Calculated properties

1. rutile SnO2 in P42/mnm, Ga on Sn's site next to Ga on Sn's site, charge -1, spin 1/2, about Cs symmetry, nucleus: Sn with 6 O at 2.05 to 2.10 Å, 3.64 Å from the atom with the most spin: hybrid DFT (HSE06) (remark: the isotropic part lacks core polarization) ¹¹⁹Sn isotropic hyperfine parameter 9.79 MHz, anisotropic ¹¹⁹Sn hyperfine coupling constant b (A∥ = a + 2b) -0.50 MHz